Relaxed structures from a DFT study of Ar at the Σ3 (112)[1-10] symmetric tilt grain boundary in bcc Mo

They can include metastable forms and reference structures, such as a clean host or a free molecule. Learned potentials proposed many of the starting structures, and made any amorphous part.

A periodic cell (1 Ar and 119 Mo atoms), relaxed in r2SCAN with the first 18 atoms held:
120
Lattice="8.9117 0 0 4.4559 8.186 0 0 0 25.8702" pbc="T T T"
Mo 2.228 0.467 0
Mo 6.684 0.467 0
Mo 2.228 3.196 0
Mo 6.684 3.196 0
Mo 6.684 5.924 0
Mo 11.14 5.924 0
Mo 4.456 2.271 1.358
Mo 8.912 2.271 1.358
Mo 4.456 5 1.358
Mo 8.912 5 1.358
Mo 4.456 7.728 1.358
Mo 8.912 7.728 1.358
Mo 4.456 2.271 24.513
Mo 8.912 2.271 24.513
Mo 4.456 5 24.513
Mo 8.912 5 24.513
Mo 4.456 7.728 24.513
Mo 8.912 7.728 24.513
Mo 2.228 1.366 2.608
Mo 6.685 1.365 2.609
Mo 6.684 4.094 2.607
Mo 11.139 4.094 2.607
Mo 6.684 6.824 2.605
Mo 11.139 6.823 2.605
Mo 4.455 0.436 3.891
Mo 8.91 0.431 3.897
Mo 4.455 3.163 3.892
Mo 8.911 3.167 3.891
Mo 4.454 5.89 3.892
Mo 8.91 5.89 3.894
Mo 2.225 2.253 5.166
Mo 6.682 2.254 5.167
Mo 6.676 4.989 5.168
Mo 11.144 4.989 5.168
Mo 6.682 7.713 5.173
Mo 11.137 7.713 5.174
Mo 8.911 1.347 6.447
Mo 4.453 1.339 6.464
Mo 4.454 4.064 6.469
Mo 8.91 4.066 6.465
Mo 4.455 6.809 6.473
Mo 8.91 6.8 6.451
Mo 2.232 0.435 7.75
Mo 6.676 0.435 7.749
Mo 2.218 3.166 7.734
Mo 6.691 3.164 7.735
Mo 6.688 5.881 7.736
Mo 11.133 5.881 7.737
Mo 4.452 2.24 9.04
Mo 8.908 2.237 9.027
Mo 4.452 4.97 9.014
Mo 8.908 4.99 9.019
Mo 4.451 7.691 9.004
Mo 8.909 7.691 9.026
Mo 2.26 1.339 10.294
Mo 6.641 1.339 10.296
Mo 2.212 4.04 10.304
Mo 6.689 4.04 10.304
Mo 6.685 6.759 10.287
Mo 11.128 6.76 10.29
Mo 4.448 5.811 11.528
Mo 4.448 0.429 11.564
Mo 4.448 3.202 11.566
Mo 8.904 3.207 11.55
Mo 8.904 5.855 11.572
Ar 8.916 0.381 11.911
Mo 6.665 5.005 12.942
Mo 11.137 5.006 12.943
Mo 2.283 2.323 12.957
Mo 6.613 2.318 12.955
Mo 6.74 7.695 12.962
Mo 11.062 7.699 12.961
Mo 4.446 0.47 14.297
Mo 4.447 3.205 14.295
Mo 8.903 3.23 14.286
Mo 4.446 5.951 14.306
Mo 8.902 5.954 14.303
Mo 8.9 0.533 14.389
Mo 2.219 1.391 15.567
Mo 6.677 1.391 15.567
Mo 6.681 4.117 15.563
Mo 11.127 4.117 15.564
Mo 6.675 6.836 15.55
Mo 11.132 6.836 15.552
Mo 4.45 2.3 16.834
Mo 8.905 2.313 16.85
Mo 4.45 5.028 16.843
Mo 8.906 5.034 16.843
Mo 4.45 7.758 16.84
Mo 8.906 7.762 16.839
Mo 2.224 0.477 18.12
Mo 6.679 0.478 18.121
Mo 2.223 3.208 18.125
Mo 6.679 3.208 18.125
Mo 6.677 5.937 18.121
Mo 11.137 5.936 18.121
Mo 4.451 1.381 19.412
Mo 8.907 1.377 19.411
Mo 4.451 4.109 19.408
Mo 8.907 4.111 19.412
Mo 4.452 6.834 19.415
Mo 8.907 6.837 19.41
Mo 2.223 2.283 20.698
Mo 6.68 2.283 20.698
Mo 6.682 5.011 20.701
Mo 11.135 5.012 20.701
Mo 6.679 7.739 20.701
Mo 11.135 7.739 20.702
Mo 4.453 0.455 21.976
Mo 8.908 0.457 21.978
Mo 4.453 3.183 21.978
Mo 8.909 3.182 21.977
Mo 4.453 5.912 21.975
Mo 8.909 5.911 21.977
Mo 2.227 1.377 23.262
Mo 6.683 1.377 23.263
Mo 6.682 4.104 23.262
Mo 11.139 4.104 23.262
Mo 6.682 6.834 23.262
Mo 11.139 6.834 23.262

A periodic cell (1 Ar and 119 Mo atoms), relaxed in r2SCAN with the first 18 atoms held:
120
Lattice="8.9117 0 0 4.4559 8.186 0 0 0 25.8702" pbc="T T T"
Mo 2.228 0.467 0
Mo 6.684 0.467 0
Mo 2.228 3.196 0
Mo 6.684 3.196 0
Mo 6.684 5.924 0
Mo 11.14 5.924 0
Mo 4.456 2.271 1.358
Mo 8.912 2.271 1.358
Mo 4.456 5 1.358
Mo 8.912 5 1.358
Mo 4.456 7.728 1.358
Mo 8.912 7.728 1.358
Mo 4.456 2.271 24.513
Mo 8.912 2.271 24.513
Mo 4.456 5 24.513
Mo 8.912 5 24.513
Mo 4.456 7.728 24.513
Mo 8.912 7.728 24.513
Mo 2.227 1.372 2.609
Mo 6.684 1.371 2.61
Mo 6.682 4.101 2.608
Mo 11.139 4.1 2.608
Mo 6.684 6.83 2.61
Mo 11.139 6.829 2.607
Mo 4.455 0.448 3.892
Mo 8.909 0.448 3.891
Mo 4.454 3.174 3.893
Mo 8.91 3.175 3.892
Mo 4.454 5.903 3.892
Mo 8.911 5.903 3.891
Mo 2.225 2.263 5.171
Mo 6.681 2.271 5.171
Mo 6.681 4.996 5.17
Mo 11.136 5.001 5.17
Mo 6.681 7.724 5.169
Mo 11.137 7.727 5.171
Mo 4.455 1.365 6.463
Mo 8.91 1.366 6.462
Mo 4.454 4.093 6.455
Mo 8.909 4.094 6.455
Mo 4.463 6.829 6.455
Mo 8.9 6.829 6.454
Mo 6.682 0.455 7.743
Mo 2.227 3.189 7.731
Mo 11.138 5.92 7.743
Mo 2.226 0.466 7.767
Mo 6.681 3.185 7.753
Mo 6.681 5.91 7.761
Mo 4.457 2.282 9.032
Mo 8.903 2.282 9.031
Mo 4.447 5.02 9.006
Mo 8.912 5.019 9.005
Mo 4.45 7.736 9.03
Mo 8.911 7.736 9.029
Mo 6.678 1.337 10.317
Mo 2.221 1.357 10.293
Mo 6.678 4.065 10.335
Mo 11.132 4.111 10.252
Mo 6.678 6.803 10.322
Mo 11.133 6.817 10.303
Mo 4.495 3.202 11.531
Mo 8.856 3.204 11.532
Mo 4.469 0.416 11.566
Mo 8.883 0.418 11.566
Mo 4.443 5.904 11.565
Mo 8.908 5.904 11.565
Mo 6.673 2.22 12.938
Ar 2.228 2.356 12.937
Mo 6.673 5.016 12.939
Mo 11.129 5.039 12.936
Mo 6.672 7.643 12.939
Mo 11.13 7.684 12.938
Mo 4.467 0.407 14.305
Mo 8.883 0.409 14.306
Mo 4.49 3.192 14.339
Mo 8.858 3.19 14.337
Mo 4.442 5.894 14.306
Mo 8.907 5.895 14.305
Mo 6.677 4.059 15.537
Mo 2.22 1.349 15.581
Mo 6.676 1.332 15.555
Mo 11.131 4.105 15.621
Mo 6.677 6.796 15.552
Mo 11.133 6.811 15.569
Mo 4.456 2.275 16.84
Mo 8.901 2.275 16.84
Mo 4.448 7.729 16.842
Mo 8.91 7.729 16.842
Mo 4.447 5.013 16.865
Mo 8.912 5.012 16.865
Mo 6.68 0.449 18.129
Mo 2.225 0.461 18.105
Mo 2.226 3.183 18.14
Mo 6.68 3.179 18.117
Mo 6.68 5.904 18.111
Mo 11.136 5.913 18.127
Mo 4.454 1.361 19.409
Mo 8.909 1.361 19.409
Mo 4.453 4.089 19.416
Mo 8.908 4.089 19.416
Mo 4.463 6.824 19.417
Mo 8.899 6.824 19.417
Mo 2.225 2.26 20.7
Mo 6.681 2.269 20.701
Mo 6.681 4.994 20.701
Mo 11.136 4.998 20.701
Mo 6.681 7.721 20.703
Mo 11.137 7.725 20.7
Mo 4.455 0.445 21.979
Mo 8.909 0.445 21.98
Mo 4.455 3.172 21.978
Mo 8.91 3.172 21.979
Mo 4.454 5.9 21.979
Mo 8.91 5.9 21.98
Mo 2.228 1.37 23.262
Mo 6.683 1.369 23.262
Mo 6.683 4.098 23.263
Mo 11.14 4.098 23.263
Mo 6.684 6.828 23.261
Mo 11.139 6.827 23.264

A periodic cell (1 Ar and 119 Mo atoms), relaxed in r2SCAN with the first 18 atoms held:
120
Lattice="8.9117 0 0 4.4559 8.186 0 0 0 25.8702" pbc="T T T"
Mo 2.228 0.467 0
Mo 6.684 0.467 0
Mo 2.228 3.196 0
Mo 6.684 3.196 0
Mo 6.684 5.924 0
Mo 11.14 5.924 0
Mo 4.456 2.271 1.358
Mo 8.912 2.271 1.358
Mo 4.456 5 1.358
Mo 8.912 5 1.358
Mo 4.456 7.728 1.358
Mo 8.912 7.728 1.358
Mo 4.456 2.271 24.513
Mo 8.912 2.271 24.513
Mo 4.456 5 24.513
Mo 8.912 5 24.513
Mo 4.456 7.728 24.513
Mo 8.912 7.728 24.513
Mo 2.228 1.379 2.616
Mo 6.684 1.383 2.613
Mo 6.684 4.11 2.611
Mo 11.139 4.114 2.612
Mo 6.684 6.837 2.611
Mo 11.139 6.839 2.614
Mo 4.455 0.47 3.9
Mo 8.911 0.471 3.899
Mo 4.455 3.197 3.895
Mo 8.911 3.198 3.895
Mo 4.46 5.93 3.897
Mo 8.905 5.93 3.898
Mo 2.226 2.301 5.169
Mo 6.681 2.297 5.183
Mo 6.682 5.022 5.191
Mo 11.137 5.022 5.183
Mo 6.682 7.766 5.195
Mo 11.138 7.755 5.176
Mo 4.46 1.411 6.47
Mo 8.905 1.411 6.47
Mo 4.447 4.139 6.457
Mo 8.918 4.138 6.457
Mo 4.448 6.855 6.455
Mo 8.918 6.854 6.455
Mo 2.226 0.487 7.722
Mo 6.683 0.489 7.752
Mo 2.227 3.233 7.762
Mo 6.682 3.231 7.772
Mo 6.683 5.96 7.753
Mo 11.138 5.967 7.761
Mo 4.497 2.356 9.027
Mo 8.865 2.356 9.027
Mo 4.449 5.064 9.034
Mo 8.914 5.064 9.035
Mo 4.438 7.78 9.01
Mo 8.924 7.781 9.01
Mo 6.679 1.427 10.332
Mo 6.679 4.19 10.33
Mo 11.136 4.191 10.327
Mo 6.679 6.842 10.327
Mo 11.135 6.862 10.339
Ar 2.22 1.352 10.65
Mo 4.488 0.561 11.587
Mo 8.865 0.56 11.586
Mo 4.501 3.352 11.586
Mo 8.852 3.352 11.588
Mo 4.46 6.042 11.593
Mo 8.893 6.043 11.591
Mo 6.675 2.233 12.968
Mo 2.219 2.267 12.973
Mo 6.676 4.934 12.991
Mo 11.13 4.976 12.96
Mo 11.132 7.718 12.95
Mo 6.675 7.595 13.076
Mo 4.445 0.367 14.294
Mo 8.907 0.37 14.296
Mo 4.433 3.094 14.295
Mo 8.919 3.094 14.296
Mo 4.426 5.817 14.304
Mo 8.925 5.817 14.305
Mo 2.222 1.294 15.568
Mo 6.677 1.292 15.557
Mo 2.221 4.015 15.568
Mo 6.677 4.018 15.559
Mo 6.677 6.753 15.554
Mo 11.133 6.752 15.566
Mo 4.449 2.216 16.84
Mo 8.908 2.216 16.841
Mo 4.452 4.945 16.844
Mo 8.905 4.946 16.844
Mo 4.453 7.676 16.838
Mo 8.905 7.676 16.839
Mo 2.224 0.404 18.124
Mo 6.68 0.408 18.125
Mo 2.223 3.136 18.125
Mo 6.68 3.135 18.125
Mo 6.679 5.862 18.129
Mo 11.136 5.865 18.125
Mo 4.453 1.323 19.409
Mo 8.908 1.323 19.409
Mo 4.451 4.052 19.409
Mo 8.909 4.052 19.409
Mo 4.451 6.782 19.41
Mo 8.91 6.781 19.41
Mo 2.224 2.241 20.701
Mo 6.681 2.242 20.699
Mo 6.68 4.971 20.699
Mo 11.137 4.97 20.701
Mo 6.68 7.699 20.703
Mo 11.136 7.698 20.701
Mo 4.453 0.426 21.978
Mo 8.909 0.427 21.979
Mo 4.454 3.155 21.977
Mo 8.908 3.155 21.977
Mo 4.454 5.883 21.977
Mo 8.909 5.883 21.978
Mo 2.227 1.362 23.263
Mo 6.683 1.36 23.262
Mo 2.227 4.089 23.263
Mo 6.683 4.087 23.263
Mo 6.683 6.817 23.261
Mo 11.139 6.818 23.262

A periodic cell (1 Ar and 120 Mo atoms), relaxed in r2SCAN with the first 18 atoms held:
121
Lattice="8.9117 0 0 4.4559 8.186 0 0 0 25.8702" pbc="T T T"
Mo 2.228 0.467 0
Mo 6.684 0.467 0
Mo 2.228 3.196 0
Mo 6.684 3.196 0
Mo 6.684 5.924 0
Mo 11.14 5.924 0
Mo 4.456 2.271 1.358
Mo 8.912 2.271 1.358
Mo 4.456 5 1.358
Mo 8.912 5 1.358
Mo 4.456 7.728 1.358
Mo 8.912 7.728 1.358
Mo 4.456 2.271 24.513
Mo 8.912 2.271 24.513
Mo 4.456 5 24.513
Mo 8.912 5 24.513
Mo 4.456 7.728 24.513
Mo 8.912 7.728 24.513
Mo 2.227 1.37 2.597
Mo 6.682 1.37 2.599
Mo 6.684 4.098 2.598
Mo 11.139 4.098 2.597
Mo 6.684 6.827 2.598
Mo 11.139 6.828 2.599
Mo 4.454 0.443 3.88
Mo 8.909 0.443 3.875
Mo 4.453 3.171 3.879
Mo 8.908 3.17 3.88
Mo 4.454 5.904 3.877
Mo 8.91 5.902 3.877
Mo 2.223 2.264 5.149
Mo 6.683 2.263 5.151
Mo 6.68 4.992 5.15
Mo 11.136 4.995 5.15
Mo 6.68 7.721 5.15
Mo 11.136 7.721 5.153
Mo 4.453 1.355 6.43
Mo 8.907 1.354 6.437
Mo 4.45 4.084 6.42
Mo 8.91 4.093 6.43
Mo 4.451 6.815 6.432
Mo 8.911 6.816 6.433
Mo 6.685 0.45 7.725
Mo 2.224 0.452 7.711
Mo 2.225 3.18 7.71
Mo 6.681 3.173 7.714
Mo 6.68 5.902 7.714
Mo 11.136 5.908 7.725
Mo 4.462 2.272 8.987
Mo 8.911 2.291 8.959
Mo 4.455 4.979 8.956
Mo 8.912 5.002 8.993
Mo 4.447 7.719 9.001
Mo 8.898 7.725 8.986
Mo 2.211 1.381 10.258
Mo 6.665 1.355 10.289
Mo 6.709 4.047 10.268
Mo 11.125 4.086 10.29
Mo 6.687 6.817 10.268
Mo 11.117 6.81 10.281
Mo 8.963 0.658 11.437
Mo 4.575 5.702 11.398
Mo 4.348 0.501 11.52
Mo 8.88 5.901 11.532
Mo 4.451 3.165 11.553
Mo 8.906 3.218 11.55
Mo 2.217 2.277 12.938
Mo 6.645 2.288 12.937
Mo 11.09 4.901 12.938
Mo 6.753 4.983 12.937
Ar 12.766 7.238 12.935
Mo 6.746 7.717 12.937
Mo 10.596 7.766 12.938
Mo 4.45 3.162 14.32
Mo 8.906 3.214 14.322
Mo 8.879 5.898 14.34
Mo 4.346 0.497 14.351
Mo 8.961 0.654 14.437
Mo 4.571 5.698 14.473
Mo 2.21 1.379 15.616
Mo 6.663 1.354 15.585
Mo 6.708 4.046 15.604
Mo 11.123 4.084 15.583
Mo 6.684 6.815 15.604
Mo 11.115 6.808 15.592
Mo 4.461 2.269 16.886
Mo 8.909 2.289 16.913
Mo 4.453 4.977 16.916
Mo 8.91 5 16.879
Mo 4.446 7.716 16.872
Mo 8.897 7.723 16.887
Mo 6.684 0.447 18.147
Mo 11.135 5.906 18.147
Mo 2.224 0.45 18.161
Mo 2.223 3.178 18.162
Mo 6.679 3.171 18.157
Mo 6.679 5.899 18.158
Mo 4.453 1.353 19.442
Mo 8.906 1.353 19.435
Mo 8.909 4.09 19.442
Mo 4.451 6.814 19.44
Mo 8.911 6.814 19.438
Mo 4.448 4.083 19.451
Mo 2.223 2.264 20.722
Mo 6.682 2.263 20.721
Mo 6.68 4.992 20.722
Mo 11.136 4.994 20.722
Mo 6.68 7.721 20.721
Mo 11.136 7.72 20.719
Mo 4.454 0.441 21.991
Mo 8.909 0.441 21.995
Mo 4.453 3.17 21.992
Mo 8.909 3.169 21.992
Mo 4.454 5.902 21.993
Mo 8.909 5.9 21.994
Mo 2.227 1.368 23.275
Mo 6.683 1.368 23.272
Mo 6.683 4.097 23.273
Mo 11.139 4.098 23.274
Mo 6.684 6.825 23.274
Mo 11.139 6.826 23.273

A slab (1 Ar and 120 Mo atoms), relaxed in r2SCAN with the first 18 atoms held:
121
Lattice="8.9117 0 0 4.4559 8.186 0 0 0 37.14" pbc="T T F"
Mo 4.454 2.361 16.59
Mo 8.91 2.361 16.59
Mo 4.454 5.09 16.59
Mo 8.91 5.09 16.59
Mo 4.454 7.818 16.59
Mo 8.91 7.818 16.59
Mo 2.226 0.507 17.919
Mo 6.682 0.507 17.919
Mo 2.226 3.236 17.919
Mo 6.682 3.236 17.919
Mo 6.682 5.965 17.919
Mo 11.138 5.965 17.919
Mo 4.454 2.205 19.281
Mo 8.91 2.205 19.281
Mo 4.454 4.934 19.281
Mo 8.91 4.934 19.281
Mo 4.454 7.663 19.281
Mo 8.91 7.663 19.281
Mo 4.452 0.482 6.511
Mo 8.908 0.482 6.511
Mo 4.452 3.211 6.511
Mo 8.908 3.211 6.511
Mo 4.452 5.94 6.511
Mo 8.908 5.94 6.511
Mo 2.224 1.407 7.586
Mo 6.68 1.407 7.586
Mo 6.68 4.136 7.586
Mo 11.136 4.136 7.586
Mo 6.68 6.864 7.586
Mo 11.136 6.864 7.586
Mo 4.454 2.392 8.879
Mo 8.91 2.392 8.879
Mo 4.454 5.121 8.879
Mo 8.91 5.121 8.879
Mo 4.454 7.85 8.879
Mo 8.91 7.85 8.879
Mo 2.226 0.547 10.158
Mo 6.682 0.547 10.158
Mo 2.226 3.276 10.158
Mo 6.682 3.275 10.158
Mo 6.682 6.004 10.158
Mo 11.138 6.004 10.158
Mo 4.454 1.451 11.486
Mo 8.91 1.451 11.486
Mo 4.454 4.179 11.486
Mo 8.91 4.179 11.486
Mo 4.454 6.908 11.486
Mo 8.91 6.908 11.486
Mo 2.226 2.341 12.752
Mo 6.682 2.341 12.752
Mo 6.682 5.07 12.752
Mo 11.138 5.07 12.752
Mo 6.682 7.799 12.752
Mo 11.138 7.799 12.752
Mo 4.454 0.536 14.034
Mo 8.91 0.536 14.034
Mo 4.454 3.265 14.034
Mo 8.91 3.265 14.034
Mo 4.454 5.993 14.034
Mo 8.91 5.993 14.034
Mo 2.226 1.451 15.311
Mo 6.682 1.451 15.311
Mo 6.682 4.18 15.311
Mo 11.138 4.18 15.311
Mo 6.682 6.909 15.311
Mo 11.138 6.909 15.311
Mo 2.226 1.326 20.534
Mo 6.682 1.326 20.534
Mo 2.226 4.054 20.534
Mo 6.682 4.054 20.534
Mo 6.682 6.783 20.534
Mo 11.138 6.783 20.534
Mo 4.455 0.399 21.832
Mo 8.911 0.399 21.832
Mo 4.455 3.127 21.832
Mo 8.911 3.127 21.832
Mo 4.455 5.856 21.832
Mo 8.911 5.856 21.832
Mo 2.227 2.228 23.103
Mo 6.683 2.227 23.104
Mo 6.683 4.956 23.103
Mo 11.139 4.956 23.104
Mo 6.683 7.685 23.104
Mo 11.139 7.685 23.103
Mo 4.456 1.304 24.397
Mo 8.911 1.304 24.397
Mo 4.456 4.033 24.397
Mo 8.911 4.033 24.397
Mo 4.456 6.762 24.397
Mo 8.912 6.762 24.397
Mo 2.228 0.41 25.66
Mo 6.684 0.409 25.662
Mo 2.228 3.138 25.661
Mo 6.683 3.138 25.661
Mo 6.684 5.867 25.661
Mo 11.139 5.866 25.66
Mo 4.456 2.236 26.989
Mo 8.91 2.236 26.989
Mo 4.455 4.965 26.988
Mo 8.911 4.965 26.988
Mo 4.455 7.694 26.989
Mo 8.911 7.694 26.989
Mo 2.228 1.354 28.266
Mo 6.684 1.355 28.266
Mo 2.228 4.081 28.266
Mo 6.684 4.081 28.266
Mo 6.684 6.811 28.265
Mo 11.139 6.81 28.266
Mo 4.455 0.369 29.557
Mo 8.911 0.369 29.557
Mo 4.457 3.098 29.559
Mo 8.908 3.098 29.56
Mo 4.456 5.827 29.558
Mo 8.909 5.827 29.558
Mo 2.228 2.173 30.635
Mo 6.683 2.186 30.641
Mo 6.684 4.91 30.635
Mo 11.139 4.9 30.637
Mo 6.684 7.634 30.636
Mo 11.14 7.619 30.629
Ar 6.486 1.92 34.065

A slab (1 Ar and 120 Mo atoms), relaxed in r2SCAN with the first 18 atoms held:
121
Lattice="8.9117 0 0 4.4559 8.186 0 0 0 37.14" pbc="T T F"
Mo 4.454 2.361 16.59
Mo 8.91 2.361 16.59
Mo 4.454 5.09 16.59
Mo 8.91 5.09 16.59
Mo 4.454 7.818 16.59
Mo 8.91 7.818 16.59
Mo 2.226 0.507 17.919
Mo 6.682 0.507 17.919
Mo 2.226 3.236 17.919
Mo 6.682 3.236 17.919
Mo 6.682 5.965 17.919
Mo 11.138 5.965 17.919
Mo 4.454 2.205 19.281
Mo 8.91 2.205 19.281
Mo 4.454 4.934 19.281
Mo 8.91 4.934 19.281
Mo 4.454 7.663 19.281
Mo 8.91 7.663 19.281
Mo 4.452 0.483 6.511
Mo 8.908 0.483 6.511
Mo 4.452 3.211 6.511
Mo 8.908 3.211 6.511
Mo 4.452 5.94 6.511
Mo 8.908 5.94 6.511
Mo 2.224 1.407 7.586
Mo 6.68 1.407 7.586
Mo 6.68 4.136 7.586
Mo 11.136 4.136 7.586
Mo 6.68 6.864 7.586
Mo 11.136 6.864 7.586
Mo 4.454 2.392 8.879
Mo 8.91 2.392 8.879
Mo 4.454 5.121 8.879
Mo 8.91 5.121 8.879
Mo 4.454 7.85 8.879
Mo 8.91 7.85 8.879
Mo 2.226 0.547 10.158
Mo 6.682 0.547 10.158
Mo 2.226 3.276 10.158
Mo 6.682 3.276 10.158
Mo 6.682 6.004 10.158
Mo 11.138 6.004 10.158
Mo 4.454 1.451 11.486
Mo 8.91 1.451 11.486
Mo 4.454 4.179 11.486
Mo 8.91 4.179 11.486
Mo 4.454 6.908 11.486
Mo 8.91 6.908 11.486
Mo 2.226 2.342 12.752
Mo 6.682 2.342 12.752
Mo 6.682 5.07 12.752
Mo 11.138 5.07 12.752
Mo 6.682 7.799 12.752
Mo 11.138 7.799 12.752
Mo 4.454 0.536 14.034
Mo 8.91 0.536 14.034
Mo 4.454 3.265 14.034
Mo 8.91 3.265 14.034
Mo 4.454 5.994 14.034
Mo 8.91 5.994 14.034
Mo 2.226 1.451 15.311
Mo 6.682 1.451 15.311
Mo 6.682 4.18 15.311
Mo 11.138 4.18 15.311
Mo 6.682 6.909 15.311
Mo 11.138 6.909 15.311
Mo 2.226 1.326 20.534
Mo 6.682 1.326 20.534
Mo 2.226 4.055 20.534
Mo 6.682 4.055 20.534
Mo 6.682 6.783 20.534
Mo 11.138 6.783 20.534
Mo 4.455 0.399 21.832
Mo 8.911 0.399 21.832
Mo 4.455 3.128 21.832
Mo 8.911 3.128 21.832
Mo 4.455 5.856 21.832
Mo 8.911 5.856 21.832
Mo 2.227 2.228 23.104
Mo 6.683 2.228 23.103
Mo 6.683 4.957 23.104
Mo 11.139 4.956 23.103
Mo 6.683 7.685 23.103
Mo 11.139 7.685 23.104
Mo 4.455 1.305 24.397
Mo 8.912 1.305 24.397
Mo 4.455 4.033 24.398
Mo 8.912 4.034 24.398
Mo 4.456 6.762 24.397
Mo 8.912 6.762 24.397
Mo 2.228 0.41 25.662
Mo 6.684 0.411 25.66
Mo 2.228 3.139 25.661
Mo 6.684 3.138 25.661
Mo 6.684 5.867 25.66
Mo 11.139 5.867 25.661
Mo 4.454 2.237 26.989
Mo 8.912 2.237 26.989
Mo 4.455 4.965 26.988
Mo 8.911 4.966 26.988
Mo 4.455 7.695 26.989
Mo 8.911 7.695 26.989
Mo 2.228 1.355 28.266
Mo 6.683 1.354 28.266
Mo 2.228 4.082 28.266
Mo 6.684 4.082 28.266
Mo 6.684 6.81 28.266
Mo 11.139 6.812 28.265
Mo 4.455 0.37 29.557
Mo 8.911 0.369 29.557
Mo 4.452 3.099 29.56
Mo 8.913 3.099 29.559
Mo 4.454 5.828 29.558
Mo 8.912 5.828 29.558
Mo 2.227 2.186 30.641
Mo 6.684 2.174 30.635
Mo 6.684 4.901 30.637
Mo 11.14 4.911 30.635
Mo 6.684 7.62 30.629
Mo 11.139 7.634 30.636
Ar 1.958 1.949 34.068

A slab (1 Ar and 120 Mo atoms), relaxed in r2SCAN with the first 18 atoms held:
121
Lattice="8.9117 0 0 4.4559 8.186 0 0 0 37.14" pbc="T T F"
Mo 4.454 2.361 16.59
Mo 8.91 2.361 16.59
Mo 4.454 5.09 16.59
Mo 8.91 5.09 16.59
Mo 4.454 7.818 16.59
Mo 8.91 7.818 16.59
Mo 2.226 0.507 17.919
Mo 6.682 0.507 17.919
Mo 2.226 3.236 17.919
Mo 6.682 3.236 17.919
Mo 6.682 5.965 17.919
Mo 11.138 5.965 17.919
Mo 4.454 2.205 19.281
Mo 8.91 2.205 19.281
Mo 4.454 4.934 19.281
Mo 8.91 4.934 19.281
Mo 4.454 7.663 19.281
Mo 8.91 7.663 19.281
Ar 4.555 0.323 3.066
Mo 4.453 0.494 6.505
Mo 8.908 0.481 6.512
Mo 4.452 3.219 6.511
Mo 8.908 3.209 6.51
Mo 4.452 5.942 6.51
Mo 8.908 5.929 6.517
Mo 2.227 1.408 7.584
Mo 6.678 1.408 7.584
Mo 6.679 4.137 7.586
Mo 11.137 4.137 7.586
Mo 6.681 6.864 7.586
Mo 11.136 6.864 7.587
Mo 4.454 2.392 8.878
Mo 8.91 2.392 8.878
Mo 4.454 5.122 8.88
Mo 8.91 5.12 8.879
Mo 4.454 7.85 8.879
Mo 8.91 7.851 8.878
Mo 2.227 0.547 10.157
Mo 6.682 0.547 10.158
Mo 2.227 3.275 10.158
Mo 6.682 3.275 10.158
Mo 6.682 6.005 10.158
Mo 11.138 6.005 10.157
Mo 4.454 1.451 11.486
Mo 8.91 1.45 11.486
Mo 4.454 4.179 11.486
Mo 8.91 4.179 11.487
Mo 4.454 6.909 11.486
Mo 8.91 6.908 11.484
Mo 2.226 2.341 12.752
Mo 6.682 2.341 12.752
Mo 6.682 5.07 12.752
Mo 11.138 5.07 12.752
Mo 6.682 7.799 12.752
Mo 11.138 7.799 12.752
Mo 4.454 0.536 14.034
Mo 8.91 0.536 14.034
Mo 4.454 3.265 14.035
Mo 8.91 3.265 14.034
Mo 4.454 5.994 14.034
Mo 8.91 5.994 14.035
Mo 2.226 1.451 15.311
Mo 6.682 1.451 15.311
Mo 6.682 4.18 15.311
Mo 11.138 4.18 15.311
Mo 6.682 6.909 15.311
Mo 11.138 6.909 15.311
Mo 2.227 1.326 20.534
Mo 6.682 1.326 20.534
Mo 2.227 4.055 20.534
Mo 6.682 4.055 20.534
Mo 6.682 6.783 20.534
Mo 11.138 6.783 20.534
Mo 4.455 0.399 21.832
Mo 8.911 0.399 21.832
Mo 4.455 3.127 21.832
Mo 8.911 3.127 21.832
Mo 4.455 5.856 21.832
Mo 8.911 5.856 21.832
Mo 2.228 2.228 23.103
Mo 6.683 2.228 23.103
Mo 6.684 4.957 23.103
Mo 11.139 4.957 23.103
Mo 6.684 7.685 23.103
Mo 11.139 7.685 23.103
Mo 4.456 1.305 24.397
Mo 8.912 1.305 24.397
Mo 4.456 4.033 24.397
Mo 8.912 4.033 24.397
Mo 4.456 6.762 24.397
Mo 8.912 6.762 24.397
Mo 2.228 0.41 25.661
Mo 6.684 0.41 25.661
Mo 2.228 3.138 25.661
Mo 6.684 3.139 25.661
Mo 6.684 5.867 25.661
Mo 11.14 5.867 25.661
Mo 4.456 2.237 26.988
Mo 8.912 2.237 26.988
Mo 4.456 4.965 26.988
Mo 8.912 4.965 26.988
Mo 4.456 7.694 26.988
Mo 8.912 7.694 26.988
Mo 2.228 1.354 28.266
Mo 6.684 1.354 28.266
Mo 2.228 4.082 28.266
Mo 6.684 4.082 28.266
Mo 6.684 6.811 28.266
Mo 11.14 6.811 28.266
Mo 4.456 0.37 29.558
Mo 8.911 0.37 29.558
Mo 4.456 3.098 29.558
Mo 8.911 3.098 29.558
Mo 4.456 5.827 29.558
Mo 8.911 5.827 29.558
Mo 2.228 2.175 30.635
Mo 6.684 2.175 30.635
Mo 6.684 4.903 30.635
Mo 11.14 4.903 30.635
Mo 6.684 7.632 30.635
Mo 11.14 7.632 30.635
